r2SCAN+rVV10 run on LaNiGa2 [#63] finished: computed energy gap = 0.00 eV
HSEsol run on RbTaCl6 [#15] finished: computed energy gap = 3.98 eV
DFT (r2SCAN) run on Sc3Cu2Sn3 [P3m1], no spin finished: computed energy gap = 0.00 eV
hybrid DFT (HSE06) run on HfRuOsSi [F-43m] finished: computed energy gap = 1.26 eV